DFT results

1. C11b MoSi₂ with Ru substituted on Mo sites at the (112)[1-10] symmetric tilt grain boundary, substituting on the most open Mo site, one solute atom per 0.82 nm²: r2SCAN (remark: not checked against measurements) segregation energy E_seg (zero: solute substituting in bulk MoSi₂, negative: bound) 0.14 eV